Q: What does DFT-PBEsol give for orthorhombic Mn3Sn2 in Pnma, orthorhombic?
A: The net magnetic moment μ is 1.32 μB per atom.

Task: estimate the WC result for tetragonal Fe3Pt2 in I4/mmm, tetragonal (at the lattice parameters of Fe3Co2).
Answer: net magnetic moment μ 1.33 μB per atom